Calculations on La2SeF2Cl2 (space group R-3m) (+1.2% uniaxial strain along [1-100]) with PET-MAD-S 1.6+D3(BJ) (machine-learned potential) (remark: without LO-TO splitting) yield a maximum zone-center phonon frequency (no LO-TO splitting) of 307 cm⁻¹.

Calculations on Ta4TeSe7 (space group P3m1) with LDA yield a density of states N(E) averaged over approximately EF ± 0.4 eV of 0.519 states/eV per atom.

Calculations on In2BNSb2 (space group Cm) with GGA-PBEsol yield a bulk modulus of 67 GPa.

With HSE, we obtain for BeZnGe2As4 (space group I-4) (+4.5% shear strain between [100] and [001]) a lowest optical-branch frequency at the BZ center (negative for an imaginary mode) of 89.86 cm⁻¹.